crystal & case & theory & remark & result \\
\hline
otherwise clean GaAs(111)A-2×2 & reaction C2H5* → H* + C2H4(g) (β-hydride elimination; the group's β H atom goes to a surface Ga atom that is two bonds from its site) at two bonded surface atoms (Ga-C2H5 and bare As), in-plane supercell area 1.66 nm² & r²SCAN+rVV10 & not checked against measurements & net reaction energy to the desorbed, separated products 1.52 eV; energy change of reaction up to the adsorbed products 1.07 eV; product desorption energy 0.45 eV \\
the reaction Ir(MeCp)(chd)* + O* → Ir(cyclo[CH2CHCHCHCHCH])(MeCp)* + OH* on Ir(211) & chd: 1,3-cyclohexadiene & optB88-vdW//rev-vdW-DF2 & this method puts whole depositions too far uphill; a pose with a barely broken bond is lower & ΔE$_{rxn}$ (species adsorbed separately) -0.91 eV \\
reaction MoO(acac)2* → Mo(acac)2* + O* on Mo(110) & acac: acetylacetonate & rev-vdW-DF2 & this method puts whole depositions too far uphill & ΔE$_{rxn}$ (species adsorbed separately) -0.86 eV \\
amorphous Al$_{2}$O$_{3}$ with 7.2 OH/nm² & reaction OH* + Hacac → acac* + H2O (Hacac = acetylacetone (enol)), in-plane cell area 1.11 nm² & ωB97M-V//r²SCAN+rVV10 & not checked against measurements; one patch of a glass that a learned potential made; the slab has a lower form & reaction energy from the separated reactants to the separated products, with the surface annealed -0.52 eV \\
surface reaction Al(CH$_{3}$)(ads) + H(ads) → Al(ads) + CH$_{4}$(ads) on Al/Ir-terminated IrAl(110) & - & optB88-vdW//rev-vdW-DF2 & this method puts whole depositions too far uphill & ΔE$_{rxn}$ (species adsorbed separately) 0.87 eV \\
native oxide of Co metal (wurtzite CoO(0001) model, 5.7 bridging OH groups per nm²) & reaction MoCl5 → MoCl4* + Cl* at a full inhibitor layer of acetylacetone (enol) (bound by Hacac + OH* → C5H7O2* + H2O; 2.8 per nm²), less one molecule per cell,, in-plane cell area 1.40 nm² & rev-vdW-DF2//r²SCAN+rVV10 & not checked against measurements; a product has no bond to the surface, and might desorb; a surface atom is drawn up, over an unknown barrier; this method nearly closes the oxide's gap & adsorbed-product state energy with respect to the isolated reactants -3.30 eV \\
the reaction AlI3* → AlI2* + I* on Al-terminated θ-CuAl2(001) & - & RPBE//rev-vdW-DF2 & this method puts whole depositions too far uphill & ΔE$_{rxn}$ (species adsorbed separately) -0.01 eV \\
bare W(110) surface & reaction HfCp2Cl2 → HfC10H8Cl* + H* + H* + Cl* (in which further bonds part too; HfCp2Cl2 = dichlorobis(cyclopentadienyl)hafnium), in-plane cell area 1.13 nm² & r²SCAN+rVV10 & not checked against measurements; other bonds change too & annealed-surface reaction energy, separated reactants to adsorbed products -6.07 eV \\